Computed values

DFT-r2SCAN run on trigonal Li₂BaSe₂ in P3̄m1, #164 finished: formation energy from the elements = -1.76 eV per atom
HSEsol run on monoclinic Ca₇TiSn₄Se₁₆ in C2/m, #12 finished: formation energy from the elements = -1.36 eV per atom
DFT-r2SCAN run on triclinic Er₄Zr₃O₁₂ in P1̄, #2 finished: formation energy from the elements = -3.90 eV per atom
DFT-r2SCAN run on Sm2Co15Ga2 in R-3m finished: formation energy from the elements = -0.07 eV per atom
DFT-r2SCAN run on tetragonal Ag₂HgO₂ in P4₃2₁2, #96 finished: formation energy from the elements = -0.27 eV per atom
DFT-r2SCAN run on Gd2AsO5 in P4/n finished: formation energy from the elements = -2.90 eV per atom
DFT-HSE06 run on tetragonal Hf₃TiO₈ in I4̄2m, #121 finished: formation energy from the elements = -3.49 eV per atom
DFT-r2SCAN run on Nb3Zn3C in Fd-3m finished: formation energy from the elements = -0.41 eV per atom
DFT-r2SCAN run on cubic Ta₂NbRu in Fm3̄m, #225 finished: formation energy from the elements = -0.29 eV per atom
DFT-r2SCAN run on ScZr16Si7 in I422 finished: formation energy from the elements = -0.67 eV per atom
r²SCAN+rVV10 run on BiScS3 in R3c finished: formation energy from the elements = -1.29 eV per atom
DFT-r2SCAN run on monoclinic YbV₄O₈ in P2₁/c, #14 finished: formation energy from the elements = -2.87 eV per atom
r²SCAN+U run on monoclinic Cu₁₆In₇RhO₃₂ in C2, #5 finished: formation energy from the elements = -1.07 eV per atom
DFT-r2SCAN run on hexagonal LaZnGe in P6₃/mmc, #194 finished: formation energy from the elements = -0.81 eV per atom
r²SCAN+rVV10 run on Bi2SeS5 in Cmcm finished: formation energy from the elements = -0.07 eV per atom
DFT-r2SCAN run on Zr3ZnO in Cmcm finished: formation energy from the elements = -1.33 eV per atom
DFT-r2SCAN run on orthorhombic Pt₆Cu₅As in Immm, #71 finished: formation energy from the elements = -0.20 eV per atom
DFT-r2SCAN run on Y3Co2B2N3 in I4/mmm finished: formation energy from the elements = -1.31 eV per atom
r²SCAN+U+rVV10 run on trigonal Mn₂Ga₂S₅ in P3̄m1, #164 finished: formation energy from the elements = -0.95 eV per atom
r²SCAN+rVV10 run on monoclinic manganese(III) fluoride in C2/c, #15 finished: formation energy from the elements = -2.87 eV per atom; vs experimental value: formation enthalpy -261 kcal/mol (298.15 K)
DFT-r2SCAN run on orthorhombic diruthenium phosphide in Pnma, #62, non-spin-polarized finished: formation energy from the elements = -0.44 eV per atom
DFT-r2SCAN run on monoclinic Ba₂Ag₃In in Cm, #8 finished: formation energy from the elements = -0.33 eV per atom
r²SCAN+D4 run on orthorhombic HoSeBr in Pmmn, #59 finished: formation energy from the elements = -2.18 eV per atom
DFT-r2SCAN run on rhombohedral Nb₃O in R3̄c, #167 finished: formation energy from the elements = -0.97 eV per atom
r²SCAN+rVV10 run on tetragonal Ag₂InGaS₄ in I4̄, #82 finished: formation energy from the elements = -0.59 eV per atom
r²SCAN+rVV10 run on IrNb9S20 in P-1 finished: formation energy from the elements = -1.11 eV per atom
r²SCAN+rVV10 run on hexagonal ZrIrIn in P6̄2m, #189 finished: formation energy from the elements = -0.73 eV per atom
DFT-r2SCAN run on In31NbS32 in Cm finished: formation energy from the elements = -0.67 eV per atom
DFT-HSE06 run on BaGd2O4 in Pnma finished: formation energy from the elements = -3.29 eV per atom
DFT-r2SCAN run on hexagonal Nb₄GaSnC₂ in P6̄m2, #187 finished: formation energy from the elements = -0.54 eV per atom
DFT-r2SCAN run on rhombohedral Ti₁₂Ga₈N₃S in R32, #155, non-spin-polarized finished: formation energy from the elements = -0.98 eV per atom
DFT-r2SCAN run on rhombohedral Ca₂Cu₁₇ in R3̄m, #166 finished: formation energy from the elements = -0.06 eV per atom